| crystal | space group | system | method | remark | result |
|---|---|---|---|---|---|
| the gas-phase dissociative electron attachment e⁻ + MoFCl4 → MoFCl3 + Cl⁻ | - | - | B2GP-PLYP-D3(BJ)//ωB97X-D3(BJ) | not checked against measurements | thermodynamic threshold energy at 0 K -1.30 eV |
| H-terminated Si₀.₅Ge₀.₅(100)-(2×1) (one H per dimer atom) after addition of 4.9 HCl per nm² | - | recoil ejection of Cl from the surface, PKA: outermost Cl with 1 Cl–Si bond to the surface, direction: outward normal, cell: 1.22 nm², temperature: 0 K | r2SCAN | not checked against measurements | neutral Cl removal energy at frozen geometry 4.44 eV |
| a free-standing (001) film of 6 cation layers cut from monoclinic (P21/c) ZrO2 | - | with 2 H2O taken up on each face per 27 Å² cell | r2SCAN+rVV10 | not checked against measurements | mean cation–O bond length for 2-coordinate O at the surface 2.05 Å; average Bader charge on surface O atoms bonded to 2 cations -1.28 e; mean cation–O bond length for 3-coordinate O at the surface 2.11 Å; average Bader charge on surface O atoms bonded to 3 cations -1.31 e; mean cation–OH bond distance for 2-fold coordinated OH at the surface 2.20 Å; mean Bader charge q_B of surface OH species shared by 2 metal centres -0.71 e |
| oxygen interstitial in a-Ga₂O₃ | - | site optimized at q = 0 to a peroxide unit, with Ga neighbors 1.97 and 2.01 Å from one O and 1.88 and 2.12 Å from the other | HSE06 | a learned potential made the glass; not checked against measurements, and a related check on crystals missed; the RPA puts such levels lower in energy; one site in one model | charge-state transition level (0/2-) under the CBM 1.82 eV |
| the gas-phase reaction Si(NHtBu)(OMe)3 → Si(OMe)3 + NHtBu | - | - | CCSD(T)//PBE0-D3(BJ) | not checked against measurements | bond dissociation enthalpy at 298 K 462.1 kJ mol⁻¹ |
| amorphous SiO2 with 4.1 OH per nm² | - | reaction O-H* + Hf(NMe2)4 → O-Hf(NMe2)3* + HNMe2 (Hf(NMe2)4 = tetrakis(dimethylamido)hafnium) at a full inhibitor layer of acetic acid (bound by AcOH + OH* → C2H3O2* + H2O; 3.4 per nm²), less one molecule per cell,, 1.45 nm² cell | ωB97M-V//r2SCAN+rVV10 | not checked against measurements; one patch of a glass that a learned potential made; the slab has a lower form | ΔE_r for forming the adsorbed products from the non-interacting reactants -2.57 eV; net reaction energy with reactants and products at infinite separation -1.48 eV |
| H-terminated Si(100)-(2×1) (one H per dimer atom) | - | band of the antisymmetric C-H stretch of CH3 bonded to C (6 modes per cell) at the reacting site after the step Si-H* + Hf(NEtMe)4 → Si-Hf(NEtMe)3* + HNEtMe, 1.2 nm² supercell | r2SCAN+rVV10 | not checked against measurements; this method's intensities are noisy on Si and Ge, and weak ones by twofold or more; the product may have lower forms | integrated IR absorption intensity per cell, polarised along the surface normal 30 km/mol |
| the gas-phase dissociative electron attachment e⁻ + GeH3(SiMe3) → GeH3 + SiMe3⁻ | - | - | ωB97M-V//ωB97X-D3(BJ) | not checked against measurements | thermodynamic threshold energy at 0 K 2.35 eV |
| zinc-blende gallium arsenide | F4̄3m, No. 216 | F interstitial migration, path: the lowest for long-range travel, charge -1 | PBEsol | - | migration barrier 0.90 eV |
| pristine NiSi(010) in the Pnma setting with b as the smallest lattice parameter | - | Co atom (bonded to 4 C, and to 2 Si and 2 Ni of the surface) of intact adsorbed CoCp(CO)2, θ = 0.89 nm⁻² | PBEsol ΔSCF on r2SCAN+rVV10 geometries | not checked against measurements; the thin slab distorts; the surface is metastable, as it has a lower form; partly dissociated, with a bond stretched by over 18%; a bond of the surface opens; less sure for a transition metal in a compound | core-level Co 2p3/2 binding-energy shift (relative to Co bonded to 7 C in gaseous CoCp(CO)2, after adding the adsorbate-free surface's work function) -2.87 eV |
| amorphous InGaZnO4 | - | In atom (neighbours O at 2.04, 2.04, 2.14, 2.15 and 2.31 Å; nearest metal Ga at 2.84 Å; 2.7 Å from the defect) at interstitial H (charge +1; as a hydroxyl; nearest metals Ga at 2.4 Å, Ga at 2.6 Å, In at 2.7 Å, In at 2.8 Å and In at 2.8 Å) | HSE06 on r2SCAN geometries | such values missed their lab check, which had only other elements; a learned potential made the glass | indium-115 quadrupolar coupling C_Q 240 MHz; η_Q 0.68 |
| the gas-phase reaction Ti(NHMe)(NMe2)3 → TiH(NMe2)3 + HN=CH2 | - | - | ωB97M(2)//PBE0-D3(BJ) | not checked against measurements | reaction enthalpy ΔH_r at T = 298 K 196.5 kJ mol⁻¹ |
| 4H-silicon carbide | P6₃mc, No. 186 | O interstitial next to a Ga-for-Si substitution (Oᵢ–Ga_Si), polytype 4H, total charge Q = +1, local symmetry Cs | r2SCAN | - | O–C bond length at the defect 1.307 Å; net μ_spin 0 Bohr magnetons |
| two-atom system of uncharged Si and In in free space | - | most stable electronic state found, E = 0 for the dissociated atoms | scalar-relativistic r2SCAN | not checked against measurements | interaction potential at an internuclear distance of 2 Å -0.124 eV; interaction potential at an internuclear distance of 2.2 Å -1.682 eV |
| unsupported (101) nanosheet comprising 6 cationic layers of orthorhombic Pca21-HfO₂ | - | c-axis polarization, per 36 Å² cell: 1 extra OH⁻ on the positive side, 1 extra H⁺ on the negative side | r2SCAN on r2SCAN+rVV10 geometries | not checked against measurements; sensitive to the arrangement of H | vacuum level difference between the polar faces (positive minus negative) 0.12 eV |
| amorphous In-Ga-Zn oxide (In:Ga:Zn = 2:1:1) | - | O atom (neighbours In at 2.05 Å (which has 4 O), Ga at 2.07 Å (5 O), In at 2.14 Å (5 O), In at 2.40 Å (6 O); 3.67 Å from the defect) at an O vacancy holding two H (charge 0; as two H on metals; the missing O was bonded to 4 In; nearest metals In at 1.9 Å, In at 2.4 Å, In at 2.6 Å, In at 3.5 Å and In at 3.6 Å) | HSE06 ΔSCF on r2SCAN geometries | not checked against measurements; a learned potential made the glass; includes a lasting rearrangement of the glass | oxygen 1s core-level binding energy minus its mean value in the film without defects 0.67 eV |
| loss of one Cl atom from adsorbed MoOCl₄ to the Mo(321) surface, leaving MoOCl₃* and Cl*, at an oxygen precoverage of 10.8 atoms per nm² | - | 1.11 nm² surface supercell | harmonic transition-state theory on r2SCAN+rVV10//rev-vdW-DF2 | the same calculation in rev-vdW-DF2 missed its lab check on clean surfaces' barriers; the barrier may be too high, as the path starts above the reactants' lowest state; the layer rearranges into a higher form than its reference, and a lower one may exist; may be too fast, as any rise to the separated fragments isn't counted | log10 γ (reaction probability per gas-phase collision with the surface, no blocking by the layer, 300 °C) 0.0 |
| cyclo[CCHCHCHCH] adsorbed on Cu(111) | - | - | rev-vdW-DF2 | - | net atoms-in-molecules (AIM) charge of the adsorbate -0.60 e; work-function difference between the surface with and without the adsorbate, one adsorbate per 0.9 nm² -0.40 eV; harmonic ν_max of the adsorbate 3118 cm-1 |
| clean α-Al₂O₃(0001) surface | - | C atom (in C4H10Ga; bonded to 3 H and C; C-C 1.54 Å) of reacted GaEt3 (split into C4H10Ga (on Al and O) and C2H5 (on Al)), θ = 0.73 nm⁻² | PBEsol ΔSCF on r2SCAN+rVV10 geometries | not checked against measurements; other products may be lower | C 1s BE shift from TEGa vapor (reference atom: C bonded to 3 H and C) -0.35 eV |
| elementary step MoO₂(NH)Br* → MoO₂NBr* + H* on β-Mo₂N(001) (Mo/N termination) | - | - | optB88-vdW//rev-vdW-DF2 | this method puts whole depositions too far uphill; the program warned about an electronic state | surface reaction energy ΔE, each adsorbate in its own cell 0.33 eV |
| zinc-blende ZnSe | F4̄3m, No. 216 | Al-for-Zn substitution (Al_Zn), charge +1, Td symmetry, local vibrational mode: the only one, 3-fold degenerate | HSE06 at r2SCAN's lattice | - | ω_harm (64-site cell, 1 k-point) 363 cm-1 |
| sinoite (disilicon dinitride oxide) | - | N vacancy next to a F-for-O substitution (V_N–F_O), charge +1, spin 1/2, about C1 symmetry, nucleus: Si with 1 O at 1.60 Å and 2 N at 1.70 to 1.73 Å, 3.2 Å from the atom with the most spin | r2SCAN on HSE06 geometries | this charge is never the stable one; the isotropic part lacks core polarization | A_iso(²⁹Si) -367 MHz; anisotropic ²⁹Si hyperfine constant b (A∥ = a + 2b) -28.3 MHz |
| polar orthorhombic (Pca21) ZrO2 with Ce on 6.25% of the cation sites | - | clamped to the polar phase's (001) plane at -1% biaxial strain, in its own lowest orientation, one quasi-random Zr30Ce2O64 cell | HSE06 on r2SCAN+rVV10 geometries | not checked against measurements | E_HOMO − E_HOMO(polar Pca2_1 film), anion-aligned 0.00 eV; conduction band edge relative to that of the polar Pca21 film, with levels aligned at the anions 0.00 eV |
| two-atom system of uncharged V and Co in free space | - | lowest state found, impact parameter b = 0, vs. E_cm | scalar-relativistic r2SCAN | not checked against measurements | closest-approach distance at 300 eV 0.693 Å; closest-approach distance at 1000 eV 0.510 Å; closest-approach distance at 3000 eV 0.3496 Å |
| the aqueous equilibrium [MoO(OH)(H2O)4]²⁺ ⇌ [MoO(OH)2(H2O)3]⁺ + H⁺ | - | - | PBE0-D3(BJ)/SMD//B3LYP-D4 with 12 explicit outer waters | the same calculation in ωB97M-V/SMD missed its lab check; the method's mean absolute error on like measurements is 2.2 log units | acid dissociation exponent at 25 °C -1.4 |
| a free-standing (101) film of 6 cation layers cut from tetragonal (P42/nmc) HfO2 | - | indexed on a 3.6 × 3.6 × 5.2 Å cell, bare, doped with 1 La for Hf and 1 interstitial H per 45 Å² cell, dopants in the outermost cation layer | r2SCAN on r2SCAN+rVV10 geometries | the same calculation in r2SCAN+rVV10 missed its lab check; the doped film is only metastable; the doped film is only metastable with the dopants in the middle | ΔE_seg referenced to the film's central layers (negative if exothermic) -3.038 eV per La |
| amorphous GeO2 | - | reaction Ge-O + H2O → Ge-OH + H-O of one molecule with one Ge-O bond, at one 1.76 Å bond picked as typical, with the attacked Ge bonded to 4 O, and the leaving O to 2 Ge at an angle of 126° to the bond, at the transition state | r2SCAN+rVV10 | a learned potential made the glass; the highest of 2 saddles | imaginary normal-mode frequency with the remainder of the glass matrix immobilized 560 cm-1; d(Ge–O) between the attacked and leaving atoms 1.95 Å; interatomic distance from the attacked Ge center to the O of the reacting molecule 1.99 Å; O(molecule)–H(transferred) distance 1.37 Å; d(O_leaving–H_transferred) 1.11 Å |
| gaseous W2Cl10 in the saturated vapor over solid W2Cl10 | - | 1-formula-unit primitive cell of a hypothetical P1̄ molecular crystal, packed as in the analogous Mo compound | r2SCAN+rVV10//rev-vdW-DF2 | the same calculation in rev-vdW-DF2 missed its lab check on differences between like compounds; melting and decomposition are ignored; the crystal's vibrations may need more k-points; the crystal's electronic state is unsure | mole fraction at T(P_vap = 1 Torr) 0.0019 |
| N-substituted m-phase HfO₂ (P21/c) with an anion-site N fraction of 3.12% and a compensating O-vacancy fraction of 1.56% | - | lattice-matched to the (111) plane of the polar phase at +2% biaxial strain, in its own lowest-energy orientation, Hf₃₂O₆₁N₂ supercell | r2SCAN+rVV10 | - | Q_Bader(Hf), mean 2.70 e; Q_Bader(N), mean -1.73 e; Q_Bader(O), mean -1.36 e |
| gas-phase ion-pair formation e⁻ + ZrCp2Cl → ZrCp2⁺ + Cl⁻ + e⁻ | - | - | r2SCAN-D4//ωB97X-D3(BJ) | not checked against measurements | thermodynamic threshold energy at 0 K 6.96 eV |
| a-TiO₂ (4.1 OH/nm²) | - | reaction O-[C3H9Si]* + Ru(EtCp)2 → O-Ru(EtCp)* + [C3H9Si]EtCp (Ru(EtCp)2 = bis(ethylcyclopentadienyl)ruthenium) at a full inhibitor layer of (dimethylamino)trimethylsilane (bound by SiMe3(NMe2) + H* → SiC3H9* + C2H7N; 3.4 per nm²), surface cell area 1.46 nm², p = 10 Pa | transition-state theory on rev-vdW-DF2//r2SCAN+rVV10 | not checked against measurements; a higher saddle may lie on the way; one patch of a glass that a learned potential made; with estimated vibrations | Arrhenius parameter E_a for the rate constant from the adsorbed state at 250 °C 4.08 eV; log10(k/s⁻¹) from the adsorbed state at 250 °C -26.6; log10 of the backward rate constant (s⁻¹) at 250 °C 4.3; log10 of the reactive sticking probability at 250 °C -39.6 |
| gas-phase dissociation Mo(cod)(CO)3 → Mo(CO)3 + cod | - | cod: 1,5-cyclooctadiene | PBE0-D3(BJ)//ωB97X-D3(BJ) | not checked against measurements | D_0 2.35 eV |